Simulation summary

Crystal & Symmetry & System & Functional & Result \\
\hline
rhombohedral MgHgO₂ & R3̄m, no. 166 & - & MACE-MPA-0 (machine-learned potential) & mean atomic volume 14.0 Å^3/atom \\
triclinic Nb₃VO₁₀ & P1, no. 1 & - & SevenNet-0 (machine-learned potential) & mean atomic volume 22.5 Å^3/atom \\
CuAlTe2 & I-42d & -1.5% biaxial strain in the (100) plane & MACE-MPA-0+D3(BJ) (machine-learned potential) & mean atomic volume 26.8 Å^3/atom \\
hexagonal ScNi₂Si & P6₃/mmc, no. 194 & - & AM05 & density of states within about 0.2 eV of the Fermi energy 0.515 states/eV per atom \\